1. AlGa2Sb3 (space group P3m1), neutral point defect Al_Sb (next to 4 Ga), 24-atom supercell, referenced to the pure elements: DFT-PBEsol (remark: doubtful) ΔEf 1.40 eV
2. WC-type tantalum carbide, neutral point defect V_C, supercell of 36 atoms, under tantalum-rich conditions: PET-MAD-S 1.6 (machine-learned potential) ΔEf 0.56 eV
3. ordered AlAs0.25P0.75 (space group P-43m), neutral point defect As_i, 32-atom supercell, referenced to the pure elements: DFT (LDA) (remark: doubtful: it includes the strain energy of another functional's geometry) ΔEf 3.41 eV
4. GeBi2Se2Te2 (space group R3m), neutral point defect V_Bi (site 1 of 2), 28-atom supercell, referenced to the pure elements: PET-OMat-S (machine-learned potential) (remark: doubtful: it includes the strain energy of another functional's geometry) ΔEf 1.48 eV
5. ordered Zr0.5Ti0.5Si (space group Pmn2_1), neutral point defect V_Si (next to 2 Si, 4 Ti and 3 Zr), 32-atom supercell, referenced to the pure elements: DFT-PBEsol ΔEf 3.10 eV
6. cubic Laves phase Zn2Hf, neutral point defect V_Zn, supercell of 24 atoms, under zinc-rich conditions: DFT-PBEsol ΔEf 1.84 eV
7. Zn2CdO3 (space group P6_3mc), neutral point defect V_O (next to 3 Cd and 1 Zn), 48-atom supercell, referenced to the pure elements: MACE-MPA-0 (machine-learned potential) ΔEf 2.55 eV
8. ordered Mg0.5Zn0.5O (space group P3m1), neutral point defect V_O (site 5 of 6), 48-atom supercell, referenced to the pure elements: DFT (LDA) (remark: doubtful: it includes the strain energy of another functional's geometry) ΔEf 4.58 eV